Calculated properties

## a-InGaZnO (In:Ga:Zn = 1:3:6), Ga atom (bonded to 4 O; to 5 O without the defect; 2.60 Å from the defect) at an O vacancy (charge 0; the missing O was bonded to 1 Ga and 3 Zn; nearest metals Zn at 1.5 Å, Zn at 1.6 Å, Zn at 1.9 Å, Ga at 2.6 Å and Zn at 3.1 Å)
LAK on r2SCAN geometries results
remark: such values missed their lab check; a learned potential made the glass; includes a lasting rearrangement of the glass
nuclear quadrupole coupling constant C_Q of ⁷¹Ga: 26.2 MHz

## a-InGaZnO (In:Ga:Zn = 2:1:1), Ga atom (with a share of the trapped electrons; neighbours O at 1.83, 1.87 and 1.89 Å; nearest metal In at 2.62 Å; 4.23 Å from the defect) at interstitial H (charge -1; as a hydroxyl; nearest metals In at 2.8 Å, In at 2.8 Å, In at 2.9 Å, In at 3.0 Å and In at 3.1 Å)
r2SCAN results
remark: such values missed their lab check; a learned potential made the glass; it may ionize in a larger cell; metals trap two of the electrons, and in HSE06 such forms are almost never as stable as charge +1; includes a lasting rearrangement of the glass
nuclear quadrupole coupling constant C_Q of ⁷¹Ga: 14.3 MHz
quadrupolar asymmetry: 0.60

## a-InGaZnO (In:Ga:Zn = 1:1:2), Ga atom (bonded to 4 O at 1.78 to 1.90 Å), quenched, defect-free, sample ID 1
r2SCAN results
remark: such values missed their lab check; a learned potential made the glass
nuclear quadrupole coupling constant C_Q of ⁷¹Ga: -22.8 MHz
quadrupolar asymmetry: 0.47

## amorphous InGaZnO4, Ga atom (bonded to 4 O; to 5 O without the defect; 3.78 Å from the defect) at an O vacancy holding one H (charge -1; as H on metal; the missing O was bonded to 1 Ga and 2 Zn; nearest metals Ga at 1.8 Å, Zn at 2.1 Å, In at 2.5 Å, Zn at 3.0 Å and Zn at 3.4 Å)
LAK on r2SCAN geometries results
remark: such values missed their lab check; a learned potential made the glass; metals trap two of the electrons, and in HSE06 such forms are almost never as stable as charge +1; includes a lasting rearrangement of the glass
nuclear quadrupole coupling constant C_Q of ⁷¹Ga: 16.9 MHz

## amorphous In-Ga oxide (In:Ga = 1:5), Ga atom (bonded to 5 O; 3.50 Å from the defect) at interstitial H (charge -1; as H on metal; nearest metals Ga at 1.7 Å, Ga at 1.8 Å, Ga at 2.3 Å, Ga at 2.8 Å and In at 3.3 Å)
LAK on r2SCAN geometries results
remark: such values missed their lab check; a learned potential made the glass; usually not the lowest form at this charge
nuclear quadrupole coupling constant C_Q of ⁷¹Ga: 8.2 MHz

## a-InGaZnO (In:Ga:Zn = 1:2:1), Ga atom (bonded to 5 O; to 6 O without the defect; 2.11 Å from the defect) at an O vacancy (charge +2; the missing O was bonded to 1 In and 2 Ga; nearest metals Ga at 2.1 Å, In at 2.4 Å, Ga at 2.5 Å, Ga at 3.2 Å and Ga at 3.4 Å)
LAK on r2SCAN geometries results
remark: such values missed their lab check; a learned potential made the glass
nuclear quadrupole coupling constant C_Q of ⁷¹Ga: -22.7 MHz

## a-In-Ga-O (cation ratio In:Ga = 1:1), Ga atom (bonded to 4 O; 3.69 Å from the defect) at an O vacancy (charge +2; the missing O was bonded to 4 In; nearest metals In at 2.1 Å, In at 2.2 Å, In at 2.5 Å, In at 2.7 Å and Ga at 3.7 Å)
HSE06 on r2SCAN geometries results
remark: such values missed their lab check; a learned potential made the glass
nuclear quadrupole coupling constant C_Q of ⁷¹Ga: 14.0 MHz

## a-InGaZnO (In:Ga:Zn = 1:1:4), Ga atom (neighbours O at 1.87, 1.92, 1.94, 1.95 and 2.02 Å; nearest metal Zn at 2.99 Å; 2.47 Å from the defect) at interstitial H (charge +1; as a hydroxyl; nearest metals Ga at 2.5 Å, Zn at 2.5 Å, Zn at 2.6 Å, Zn at 2.7 Å and In at 2.8 Å)
r2SCAN results
remark: such values missed their lab check; a learned potential made the glass; the sign means little, as η is near 1
nuclear quadrupole coupling constant C_Q of ⁷¹Ga: 22.7 MHz
quadrupolar asymmetry: 0.97